Computed values

Crystal; Space group; Theory; Lowest optical phonon at the zone centre (negative if imaginary) [cm⁻¹]
Ba4PoI4; C2/m; PBEsol; 31.45
CaYAgS3 (calcium yttrium silver sulfide); P21/m; MACE-MPA-0 (machine-learned potential); 54.09
Ti2PdN (titanium palladium nitride); R-3m; MACE-MPA-0 (machine-learned potential); 67.83
SrSbS2I; P21/m; SevenNet-0 (machine-learned potential); -49.00
Fe7Co2; P-3m1; MEAM (force field); 116.4
LaCuO3 (lanthanum copper oxide); Pbcm; SevenNet-0 (machine-learned potential); 59.10
PtPdNi2 intermetallic; R-3m; EAM (force field); 59.00
Ga5PAs4; Imm2; SevenNet-0 (machine-learned potential); 61.79